With r2SCAN, Reuss's bound at 300 K, we obtain for CoIr4 (space group I4/m) a r2SCAN Reuss-averaged bulk modulus at 300 K of 319.9 GPa.
With r2SCAN+rVV10, we obtain for K3C4S (space group R-3m) a K0 of 33 GPa.
Calculations on NiPb2 (space group P42/mnm) with GGA-PBEsol yield an E_form of 0.10 eV per atom.
Calculations on KZr2Ni2Bi3 (space group P-3m1) with r²SCAN yield a cell volume per atom of 25.4 Å^3/atom.
Calculations on SrCuO2 (space group Cmcm) with r2SCAN+U yield a K0 of 101 GPa.
Calculations on rock salt ScSe with r²SCAN yield a minimum over directions of the phonon-limited resistivity ρ at 300 K (r2SCAN, with SOC correction if any) of 55.80 micro-ohm cm.
Calculations on La2RhSi3 (space group P6/mmm) with r2SCAN, for the best-conducting or the mean polarisation (remark: above a zero of ε1 at 0.70 eV that is too damped to count) yield a lowest plasmon energy ħω_p (highest-conductivity or averaged polarization) of 14.32 eV.
Calculations on WO3 (space group Aea2) with HSE yield a calculated min. direct gap of 3.22 eV, a calculated density of 6.87 g/cc and a ΔE vs. competing phases of 11 meV per atom. Measurements on WO3 (P21/c) find a smallest direct gap of 3.5 eV (direct optical gap, photoelectrochemical). Measurements on WO3 (monoclinic, P21/c) find a density of 7.2 g/cm³.
Calculations on the NiPt3Si4(012) surface (space group P21/m) (spin-restricted) with r²SCAN yield an E_surf of 1.30 J/m^2.
With vdW-DF3-opt2, we obtain for PdRe2O8 (space group C2) a magnetic moment per atom of 0.00 Bohr magnetons per atom.
Calculations on Gd2ZrO5 (space group Cmcm) with r²SCAN (remark: without LO-TO splitting) yield an ω_max(Γ) of 689 cm^-1.
With r2SCAN+U, we obtain for BeTi2B2O8 (space group I-42m) a modulus of rigidity of 127 GPa and a modulus of elasticity of 323 GPa.
Calculations on BiSb (space group Pmma) with r2SCAN+rVV10 yield a ΔE vs. competing phases of 28 meV per atom.
Calculations on Hf3RhO (space group Cmcm) with GGA-PBEsol yield a calculated density of 13.67 g/cc, a ΔE vs. competing phases of -3 meV per atom and a total DOS at the Fermi energy of 0.42 per eV per atom.
With Boltzmann equation in PET-MAD, on a structure that the potential relaxed and DFT didn't, we obtain for HfSnO4 (space group Cmmm) (temperature: 300, grain: 20) an off-diagonal fraction κOD/κL at 300 K (phonon Boltzmann transport, MLFF) of 1.00 %, a four-phonon scattering rate normalized to the total rate for heat-carrying phonons at 300 K (BTE with MLP force constants) of 4.0 %, a MFP below which phonons contribute 50% of κ_lat at 300 K (ML potential, BTE) of 69.9 nm, a MLIP lattice thermal conductivity in the a direction at 300 K from the phonon BTE of 24.69 W/m·K, a κL along b at 300 K (BTE, MLIP) of 26.56 W/m·K and a MLIP-based BTE lattice thermal conductivity along c at 300 K of 44.49 W/m·K.
With r2SCAN+rVV10, we obtain for LiVS2 (space group P63/mmc) an E_form of -1.33 eV per atom.
Calculations on Cs2NaInSb2 (space group Ibam) with HSE yield a calculated min. direct gap of 1.39 eV and a calculated Eg (with SOC) of 1.10 eV.
With strained cells' stresses (r2SCAN), we obtain for Ba4Zn4Sn19 (space group I-43m) (temperature: 600, bands: hse06, carriers: holes, doping: 19) a longitudinal (P-wave) modulus fed into AMSET of 76 GPa.
With r²SCAN, we obtain for Sc2S3 (space group Immm) a modulus of rigidity of 41 GPa and a modulus of elasticity of 101 GPa.
Calculations on BaC2 (space group C2/m) with r2SCAN+rVV10 yield an E_form of -0.08 eV per atom. In the lab, BaC2 (I4/mmm) shows a formation enthalpy of -18 kcal/mol, or -0.26 eV/atom (298 K).
Calculations on Sn3Ta4O13 (space group R3) (temperature: 300) with r²SCAN yield a c-axis lattice thermal conductivity at 300 K from the Boltzmann transport equation with r2SCAN of 1.09 W/m·K.
With r2SCAN+U, we obtain for CaV3O8 (space group P21/m) a K0 of 82 GPa.
With r²SCAN, we obtain for the In3S4(210) surface (space group Cmmm) an electron work function of 4.83 eV.
With r²SCAN, we obtain for Ti4CP3 (space group P-3m1) a magnetic moment per atom of 0.00 Bohr magnetons per atom.
With r²SCAN, we obtain for Ni2GaO4 (space group Pmma) an E_form of -1.47 eV per atom.
With r²SCAN, we obtain for the Li5BaYCdBiSb3(0001) surface (space group P3m1) an E_surf of 0.39 J/m^2.
Calculations on Co2Ga3 (space group P-3m1) with r²SCAN yield a calculated density of 8.06 g/cc, a ΔE vs. competing phases of 33 meV per atom, a cohesive energy Ec of 3.76 eV per atom and a total DOS at the Fermi energy of 0.62 per eV per atom.
With r²SCAN, we obtain for the YOF(201) surface (space group P-4) an E_surf of 1.02 J/m^2.
Calculations on BiTe2S (space group Cmcm) with r2SCAN+rVV10 yield a b-axis plasma frequency of 0.68 eV, a c-axis plasma energy ħω_p of 7.58 eV and a maximum directional plasma frequency ωp,max of 7.58 eV.
Calculations on AgHgAl2SbTe3 (space group Pmm2) with HSE06 with spin-orbit coupling yield a HSE06+SOC band gap indirectness (E_dir − Eg) of 0.00 eV.
With HSE, we obtain for Lu2IBr5 (space group C2) a calculated min. direct gap of 4.53 eV.
Calculations on PH4F (space group F-43m) with r2SCAN+rVV10 yield a magnetic moment per atom of 0.00 Bohr magnetons per atom.